According to r²SCAN+rVV10, CdZn3S4 (I-42m) has a net magnetic moment of 0.00 μB per atom.
At the r²SCAN+rVV10 level, Sc2InSe4 (Cmcm) shows a calculated band gap of 0.00 eV.
According to DFT (r2SCAN), a (10$\bar{1}$1)-oriented IrNbZn surface (P$\bar{6}$2m, no. 189) has a surface energy of 2.12 J/m².
According to r²SCAN+rVV10, Ag$_2$BeGeSe$_4$ (I$\bar{4}$2m, no. 121) has a shear modulus of 20 GPa and a Young's modulus of 53 GPa.